{"compound": "Sn4SiGe3", "space_group": "Pmm2", "system": "+4.5% shear strain between [001] and [100]", "method": "PET-MAD-S 1.6 (machine-learned potential)", "energy relative to the unstrained cell [meV/atom]": 5.658, "shear stress [GPa]": 1.481}
{"compound": "ThTeF2", "space_group": "Pmmn", "method": "SevenNet-0+D3(BJ) (machine-learned potential)", "shear modulus (Hill average) [GPa]": 30.02, "Young's modulus (Hill average) [GPa]": 80.71, "Poisson's ratio (Hill average)": 0.344, "longitudinal speed of sound in a polycrystal [km/s]": 3.839, "transverse speed of sound in a polycrystal [km/s]": 1.872, "elastic Debye temperature [K]": 233.5}